Simulation summary

r2SCAN + Landauer transport gives the Σ3 (22-1)/(001)[1-10] asymmetric tilt grain boundary in fcc Ir (remark: this method missed its lab check) a RA of 0.485 fΩ m², a mean electron reflectance with the (22-1) grain as the incident side of 48.2 %, a mean electron reflectance with the (001) grain as the incident side of 50.1 % and a Landauer conductance per unit area of 1.013 ×10¹⁵ S/m².